Calculated properties

1. Si0.5Ge0.5(100), with OH on each dimer's Si and H on its Ge, on alternate sides of the row, surface Si atom (bonded to 3 Ge, and to O of the adsorbate; 2.7 Å below the adsorbate-free surface's top heavy atom) beside reacted N2O (split into N2 (with no bond to the surface) and O (on Si)), coverage 0.82 per nm²: r2SCAN ΔSCF on r2SCAN+rVV10 geometries (remark: one random arrangement of the alloy; other products may be lower) BE(Si 2p3/2) relative to E_vac of the surface prior to adsorption (single-line experimental calibration) 104.51 eV, Si 2p3/2 binding energy shift relative to the substrate peak 0.88 eV, Si 2p3/2 XPS shift due to initial-state effects, measured from the substrate's own peak 0.58 eV, final-state contribution to the Si 2p3/2 core-level shift relative to the substrate peak 0.30 eV
2. fluorine-terminated m-HfO2(001) with a bridging F density of 7.6 nm⁻², Si atom (in H6NSi2; bonded to 3 H and N; one of 2 alike) of reacted trisilylamine (split into H6NSi2 (on Hf) and SiH3 (on O)), surface concentration Γ = 0.95 nm⁻²: r2SCAN ΔSCF on r2SCAN+rVV10 geometries (remark: its lab check passed, but had no case like this; one of several forms of this termination; the surface is metastable, as it has a lower form; other products may be lower) BE(Si 2p3/2) relative to E_vac of the surface prior to adsorption (single-line experimental calibration) 106.22 eV
3. amorphous Si3N4 with 4.3 F and 4.3 NH per nm², surface Si atom (bonded to 3 N, and to F of the adsorbate; 2.1 Å below the adsorbate-free surface's top heavy atom) beside reacted WF6 (split into F5W (on N) and F (on Si)), coverage 0.86 per nm²: HSE06 ΔSCF on r2SCAN+rVV10 geometries (remark: its lab check passed, but had no case like this; one small patch, and a learned potential made the glass; the surface is metastable, as it has a lower form; other products may be lower) BE(Si 2p3/2) relative to E_vac of the surface prior to adsorption (single-line experimental calibration) 107.31 eV, Si 2p3/2 binding energy shift relative to the substrate peak 0.22 eV
4. bare Si(111), with adatoms and rest atoms (2×2), surface Si atom (bonded to H and 3 Si; 1.1 Å below the adsorbate-free surface's top heavy atom) beside reacted HCl (split into Cl (on Si) and H (on Si)), coverage 0.65 per nm²: r2SCAN ΔSCF on r2SCAN+rVV10 geometries (remark: the real surface's full reconstruction is left out; other products may be lower) BE(Si 2p3/2) relative to E_vac of the surface prior to adsorption (single-line experimental calibration) 104.29 eV, Si 2p3/2 binding energy shift relative to the substrate peak 0.22 eV, Si 2p3/2 XPS shift due to initial-state effects, measured from the substrate's own peak -0.10 eV, final-state contribution to the Si 2p3/2 core-level shift relative to the substrate peak 0.32 eV
5. bare (010) surface of NiSi (space group Pnma, b < a and b < c), surface Si atom (bonded to 4 Ni and Si, and to C and Ni of the adsorbate; level with the adsorbate-free surface's top heavy atom) beside intact adsorbed Ni(CO)4, surface concentration Γ = 0.89 nm⁻²: PBEsol ΔSCF on r2SCAN+rVV10 geometries (remark: its lab check passed, but had no case like this; the thin slab distorts; the surface is metastable, as it has a lower form; partly dissociated, with a bond stretched by over 18%; at best metastable, as a reacted form is lower) BE(Si 2p3/2) relative to the Fermi edge with single-line experimental calibration 99.95 eV, Si 2p3/2 binding energy shift relative to the substrate peak 0.19 eV
6. bare 4H-SiC(11-20), surface Si atom (bonded to 3 C, and to O of the adsorbate; 0.1 Å above the adsorbate-free surface's top heavy atom) beside reacted H2O (split into OH (on Si) and H (on C)), coverage 0.93 per nm²: PBEsol ΔSCF on r2SCAN+rVV10 geometries (remark: other products may be lower) BE(Si 2p3/2) relative to E_vac of the surface prior to adsorption (single-line experimental calibration) 105.36 eV, Si 2p3/2 binding energy shift relative to the substrate peak -0.21 eV
7. bare C54-phase TiSi2(001), surface Si atom (bonded to 2 Si and 4 Ti, and to Si of the adsorbate; 0.1 Å above the adsorbate-free surface's top heavy atom; one of 2 alike) beside intact adsorbed SiH2, surface concentration Γ = 0.64 nm⁻²: PBEsol ΔSCF on r2SCAN+rVV10 geometries (remark: its lab check passed, but had no case like this; the thin slab distorts; the surface is metastable, as it has a lower form) BE(Si 2p3/2) relative to the Fermi edge with single-line experimental calibration 99.37 eV, Si 2p3/2 binding energy shift relative to the substrate peak 0.21 eV